Au$_2$P$_5$ [C2/m, no. 12] by HSE06 with spin-orbit coupling => excess of the least direct gap over the band gap by HSE06 with spin-orbit coupling 0.49 eV, narrowing of HSE06's band gap by spin-orbit coupling 0.18 eV
SrAgAs [P6$_3$/mmc, no. 194] by HSE06 with spin-orbit coupling => excess of the least direct gap over the band gap by HSE06 with spin-orbit coupling 0.00 eV, narrowing of HSE06's band gap by spin-orbit coupling 0.06 eV
LiTiPtIn [F$\bar{4}$3m, no. 216] by HSE06 with spin-orbit coupling => excess of the least direct gap over the band gap by HSE06 with spin-orbit coupling 0.48 eV, narrowing of HSE06's band gap by spin-orbit coupling -0.01 eV
SrGaGeH [P3m1, no. 156] by HSE06 with spin-orbit coupling => excess of the least direct gap over the band gap by HSE06 with spin-orbit coupling 0.28 eV, narrowing of HSE06's band gap by spin-orbit coupling 0.09 eV
Cd$_2$PtS$_4$ [Cmmm, no. 65] by HSE06 with spin-orbit coupling => excess of the least direct gap over the band gap by HSE06 with spin-orbit coupling 0.19 eV, narrowing of HSE06's band gap by spin-orbit coupling -0.01 eV
Rb2PdI4 [P4/mmm] by HSE06 with spin-orbit coupling => excess of the least direct gap over the band gap by HSE06 with spin-orbit coupling 0.29 eV, narrowing of HSE06's band gap by spin-orbit coupling 0.06 eV
CdInAsS [P3m1] by HSE06 with spin-orbit coupling => excess of the least direct gap over the band gap by HSE06 with spin-orbit coupling 0.00 eV, narrowing of HSE06's band gap by spin-orbit coupling 0.12 eV
NbMo$_2$Te$_5$I [R3m, no. 160] by HSE06 with spin-orbit coupling => excess of the least direct gap over the band gap by HSE06 with spin-orbit coupling 0.00 eV, narrowing of HSE06's band gap by spin-orbit coupling 0.15 eV
Cs2LiYBi2 [P-4m2] by HSE06 with spin-orbit coupling => excess of the least direct gap over the band gap by HSE06 with spin-orbit coupling 0.12 eV, narrowing of HSE06's band gap by spin-orbit coupling 0.31 eV
CaBi$_2$Te$_2$S$_2$ [R$\bar{3}$m, no. 166] by HSE06 with spin-orbit coupling => excess of the least direct gap over the band gap by HSE06 with spin-orbit coupling 0.00 eV, narrowing of HSE06's band gap by spin-orbit coupling 1.09 eV
Li$_2$MgSnS$_4$ [Pc, no. 7] by HSE06 with spin-orbit coupling => excess of the least direct gap over the band gap by HSE06 with spin-orbit coupling 0.00 eV, narrowing of HSE06's band gap by spin-orbit coupling 0.02 eV
Rb$_2$LuYO$_4$ [P$\bar{3}$m1, no. 164] by HSE06 with spin-orbit coupling => excess of the least direct gap over the band gap by HSE06 with spin-orbit coupling 0.00 eV, narrowing of HSE06's band gap by spin-orbit coupling 0.05 eV
ordered GeAs$_{0.5}$P$_{1.5}$ [Pnma, no. 62] by HSE06 with spin-orbit coupling => excess of the least direct gap over the band gap by HSE06 with spin-orbit coupling 0.08 eV, narrowing of HSE06's band gap by spin-orbit coupling 0.02 eV
Sr2MgS3 [P-3m1] by HSE06 with spin-orbit coupling => excess of the least direct gap over the band gap by HSE06 with spin-orbit coupling 0.70 eV, narrowing of HSE06's band gap by spin-orbit coupling 0.01 eV
NbCoGe [F-43m] by HSE06 with spin-orbit coupling => excess of the least direct gap over the band gap by HSE06 with spin-orbit coupling 0.29 eV, narrowing of HSE06's band gap by spin-orbit coupling 0.03 eV
ZnGaSbTe [R3m, no. 160] by HSE06 with spin-orbit coupling => excess of the least direct gap over the band gap by HSE06 with spin-orbit coupling 0.00 eV, narrowing of HSE06's band gap by spin-orbit coupling 0.26 eV
tetragonal BiOI [P4/nmm, no. 129] by HSE06 with spin-orbit coupling => excess of the least direct gap over the band gap by HSE06 with spin-orbit coupling 0.07 eV, narrowing of HSE06's band gap by spin-orbit coupling 0.44 eV
Mg3Br4Cl2 [C2/m] by HSE06 with spin-orbit coupling => excess of the least direct gap over the band gap by HSE06 with spin-orbit coupling 0.00 eV, narrowing of HSE06's band gap by spin-orbit coupling 0.11 eV
MgCd$_2$S$_3$ [Immm, no. 71] by HSE06 with spin-orbit coupling => excess of the least direct gap over the band gap by HSE06 with spin-orbit coupling 0.05 eV, narrowing of HSE06's band gap by spin-orbit coupling 0.00 eV
Cs$_2$CuSb [Cmcm, no. 63] by HSE06 with spin-orbit coupling => excess of the least direct gap over the band gap by HSE06 with spin-orbit coupling 0.00 eV, narrowing of HSE06's band gap by spin-orbit coupling 0.00 eV
Cu$_2$BeGeSe$_4$ [I$\bar{4}$2m, no. 121] by HSE06 with spin-orbit coupling => excess of the least direct gap over the band gap by HSE06 with spin-orbit coupling 0.06 eV, narrowing of HSE06's band gap by spin-orbit coupling 0.08 eV
NaLiAgSb [F$\bar{4}$3m, no. 216] by HSE06 with spin-orbit coupling => excess of the least direct gap over the band gap by HSE06 with spin-orbit coupling 0.00 eV, narrowing of HSE06's band gap by spin-orbit coupling 0.20 eV
cubic perovskite RbPbCl3 [Pm-3m] by HSE06 with spin-orbit coupling => excess of the least direct gap over the band gap by HSE06 with spin-orbit coupling 0.00 eV, narrowing of HSE06's band gap by spin-orbit coupling 1.31 eV
Tl$_3$PS$_4$ [I$\bar{4}$3m, no. 217] by HSE06 with spin-orbit coupling => excess of the least direct gap over the band gap by HSE06 with spin-orbit coupling 0.00 eV, narrowing of HSE06's band gap by spin-orbit coupling 0.64 eV
Tl$_3$NbTe$_4$ [I$\bar{4}$3m, no. 217] by HSE06 with spin-orbit coupling => excess of the least direct gap over the band gap by HSE06 with spin-orbit coupling 0.13 eV, narrowing of HSE06's band gap by spin-orbit coupling 0.28 eV